* a-InGaZnO4 (low density, 5.24 g/cc), Ga atom (with a share of the trapped electrons; neighbours O at 1.84, 1.88 and 1.89 Å; nearest metal Zn at 2.56 Å; 1.67 Å from the defect) at an O vacancy holding one H (charge -1; as H on metal; the missing O was bonded to 1 Ga and 2 Zn; nearest metals Zn at 1.3 Å, Zn at 1.6 Å, Ga at 1.7 Å, In at 3.1 Å and Zn at 3.5 Å): HSE06 on r2SCAN geometries (remark: such values missed their lab check; a learned potential made the glass; metals trap two of the electrons, and in HSE06 such forms are almost never as stable as charge +1) quadrupole coupling C_Q of ⁷¹Ga -8.6 MHz, field-gradient asymmetry η 0.54